Simulation summary

- Sr7Bi2Sn23O32 (space group P1): r2SCAN calculated band gap 0.54 eV